We ran DFT-LDA on Ba3OS2 (No. 164) (P3m1 order with 17% unlike pairs) and found that its electron band mass is 0.44 m_e.

We ran vdW-DF-cx on Hf5Se9Te (No. 156) and found that its electronic density of states near the Fermi level (within about 0.4 eV) is 0.167 states/eV per atom.

We ran DFT-LDA on Nb4Ta3Mo2 (P-3m1) and found that its formation energy from the elements is -0.06 eV per atom.

When CsBrF6 (cesium hexafluorobromate(V)) (No. 166) is calculated with DFT (PBEsol), the formation energy from the elements is -1.62 eV per atom.

When ZnCaSr4 (No. 123) is calculated with DFT (r2SCAN), the calculated band gap E_g is 0.00 eV.

We ran DFT-LDA on NiRuZrHf (No. 99) and found that its calculated band gap E_g is 0.00 eV.

We ran DFT-LDA on InAl3N2As2 (Cm) (at 1.5 GPa) and found that its calculated band gap E_g is 0.00 eV.

We ran DFT (PBEsol) on RbIrSbO6 (P312) (+3.6% shear strain between [11-20] and [0001]) and found that its electronic density of states near the Fermi level (within about 0.2 eV) is 0.654 states/eV per atom, its spin polarisation near the Fermi level is 36.05 % and its largest on-site spin moment is 0.753 Bohr magnetons.

We ran HSE06+D3(BJ) on Sr3Sb2O4Te2 (No. 166) and found that its calculated band gap E_g is 1.64 eV.

We ran rSCAN on BiBa2Sb3O8 (No. 8) (remark: doubtful: it includes the strain energy of another functional's geometry) and found that its formation energy from the elements is -2.01 eV per atom.

When Ti2Fe2Co2AlGa (P-4m2) is calculated with DFT (r2SCAN), the incompressibility is 210 GPa.

When Cd3S2Se (P63mc) is calculated with PET-OMat-S (machine-learned potential), the formation energy from the elements is -0.63 eV per atom.

We ran r²SCAN+rVV10 on Cd2Ba7Li2P12O40 (No. 2) (remark: doubtful) and found that its harmonic average of the effective mass of holes over crystal directions is 8.886 m_e.

When MnSn2 (I4/mcm) (+1.6% uniaxial strain along [001]) is calculated with SCAN, the electronic density of states near the Fermi level (within about 0.2 eV) is 0.461 states/eV per atom, the spin polarisation near the Fermi level is -12.78 % and the largest on-site spin moment is 2.714 Bohr magnetons. As measured, unstrained MnSn2 (tetragonal, I4/mcm) has an ordered moment of 2.33 μB (for Mn, 4.2 K).

When ScCdMgN (No. 6) (Pm order with 33% unlike pairs) is calculated with HISS, the calculated band gap E_g is 0.20 eV.

We ran MACE-MPA-0 (machine-learned potential) on Cd2SnGeSb4 (Ama2) and found that its softest optical mode frequency at q = 0 (negative if unstable) is 20.04 cm^-1.

We ran AM05 on Sn2MgAs2 (No. 166) and found that its softest optical mode frequency at q = 0 (negative if unstable) is 68.34 cm^-1.

We ran r²SCANh on HfAg2SeO6 (No. 146) (on the lattice of Ag2HfTeO6) and found that its calculated band gap E_g is 1.58 eV.

We ran DFT (PBEsol) on Pd5Cu (Cmmm) (-0.75% biaxial strain in the (001) plane) and found that its V/N is 14.0 Å³ per atom.

When Cs2LaYO4 (P2/m) is calculated with revTPSS, the V/N is 19.8 Å³ per atom.

When Sn3Si2GeN8 (No. 8) (at 5 GPa) is calculated with DFT-LDA, the electron band mass is 0.35 m_e.

When InScY2Na4Se8 (No. 12) is calculated with DFT (r2SCAN), the lattice constant a is 14.01 Å, the cell length b is 8.107 Å, the cell parameter along the c axis is 8.346 Å, the mass per unit volume is 4.484 g/cm^3, the average distance from each atom to its closest neighbor is 2.839 Å and the β (conventional cell) is 124.0 degrees.

We ran DD-r²SCANH on Bi2TeO6 (No. 64) (+1% uniaxial strain along [010]) and found that its calculated band gap E_g is 3.21 eV.

We ran vdW-DF-C09 on Zn2Pb2Se3Te (No. 5) (remark: doubtful: it includes the strain energy of another functional's geometry) and found that its formation energy from the elements is -0.34 eV per atom.